| crystal | space group | system | theory | remark | effective mass of electrons [mₑ] |
|---|---|---|---|---|---|
| Na3MnCPO7 | P21/m | under uniaxial strain of -2% in the [001] direction | DFT-PBEsol | - | 0.54 |
| Ga2InN3 | P-3m1 | - | DFT (LDA) | - | 0.22 |
| VReSe4 | - | 2D sheet, using the VReS4 cell parameters | DFT-PBEsol | - | 0.46 |
| LuYO3 | P3m1 | P = 10 GPa | DFT-PBEsol | - | 0.80 |
| α-BaSnP2O8 | - | under uniaxial strain of -1.5% in the [010] direction | vdW-DF-C09 | - | 0.69 |
| Ca2Mg4PBi3 | P3m1 | - | DFT-PBEsol | doubtful | 0.08 |
| KBiTe2 | R-3m | ε_biax = +1.6% in the (0001) plane, all other strains zero | DFT-PBE | - | 0.15 |
| Si2CO6 | C2 | - | DFT (LDA) | - | 0.54 |
| ordered AlAs0.5Sb0.5 | R3m | - | PBEsol+D3(BJ) | - | 0.08 |
| PbAl2HfO6 | P4/mmm | - | LAK | - | 0.58 |
| KBe2BO3F2 | R32 | under uniaxial strain of +0.8% in the [11-20] direction | DFT-PBEsol | - | 0.58 |
| La2ScAlO6 | C2/m | using the La2LuAlO6 cell parameters | r²SCAN+rVV10 | - | 0.99 |